Q: What does vdW-DF3-opt2 give for Rb2KCu3Bi2 in R-3m?
A: The calculated lowest direct bandgap is 1.215 eV.

Q: What does r2SCAN meta-GGA give for KBe2F5 in C2 (-0.5% uniaxial strain along [001])?
A: The calculated lowest direct bandgap is 8.384 eV.

Q: What does HSE06+D3(BJ) give for C3H5N3O8 in Cmc2_1?
A: The calculated lowest direct bandgap is 5.642 eV.

Task: estimate the HSE06@PBE result for a 2D sheet of SnS2 (-2.4% in-plane biaxial strain).
Answer: calculated lowest direct bandgap 2.739 eV

Q: What does rVV10 give for C7H5P in Pc?
A: The calculated lowest direct bandgap is 3.014 eV.

Q: What does DSH give for Pb2CdBr6 in P-31m (uniaxial strain ∥ [11-20]: -1%)?
A: The calculated lowest direct bandgap is 4.387 eV.

Task: estimate the HSE06+D3(BJ) result for C18H10Br2N2O4 in P2_1/c (at 1 GPa).
Answer: calculated lowest direct bandgap 2.297 eV

Task: estimate the B1WC result for In2Al3NP4 in R3m.
Answer: calculated lowest direct bandgap 0.578 eV